First-principles data

Within r2SCAN meta-GGA, CoNi2Cu (Pmmm) is found to have an average net Bader charge per Co atom of 0.20 e, an average net Bader charge per Ni atom of -0.10 e and an average net Bader charge per Cu atom of 0.00 e.

Within r2SCAN meta-GGA, Co2Eu2O2SeS (P3m1) is found to have an average net Bader charge per Eu atom of 1.67 e, an average net Bader charge per Co atom of 0.83 e, an average net Bader charge per O atom of -1.34 e, an average net Bader charge per Se atom of -1.10 e and an average net Bader charge per S atom of -1.22 e.